First-principles data

BaGa2As2O7 (No. 155), hole transport / HSE06 + spin-orbit coupling / maximum power factor divided by relaxation time at 300 K 14 ×10¹⁰ W/(m K² s) / maximum power factor divided by relaxation time at 600 K 22 ×10¹⁰ W/(m K² s) / maximum power factor divided by relaxation time at 900 K 24 ×10¹⁰ W/(m K² s)
BaMgF4 (No. 36), hole transport / HSE06 + spin-orbit coupling (remark: The holes are so heavy that they may hop rather than move in bands, which the calculation assumes) / Seebeck coefficient S at T = 600 K and doping concentration 1e+18 cm⁻³ 899 μV K⁻¹ / Seebeck coefficient S at T = 600 K and doping concentration 1e+19 cm⁻³ 701 μV K⁻¹ / Seebeck coefficient S at T = 600 K and doping concentration 1e+20 cm⁻³ 502 μV K⁻¹ / Seebeck coefficient S at T = 600 K and doping concentration 1e+21 cm⁻³ 304 μV K⁻¹
BiIn3S6 (No. 11), conduction electrons / r2SCAN + spin-orbit coupling / Seebeck coefficient S at T = 600 K and doping concentration 1e+18 cm⁻³ -623 μV K⁻¹ / Seebeck coefficient S at T = 600 K and doping concentration 1e+19 cm⁻³ -425 μV K⁻¹ / Seebeck coefficient S at T = 600 K and doping concentration 1e+20 cm⁻³ -228 μV K⁻¹ / Seebeck coefficient S at T = 600 K and doping concentration 1e+21 cm⁻³ -63 μV K⁻¹
ZnInGaTe2Se2 (C2) / DFT-r2SCAN / powder SHG coefficient 52.6 pm/V / maximum second-order NLO coefficient d for co-polarized fundamental and SH waves 85.7 pm/V / Miller coefficient 0.167 pm/V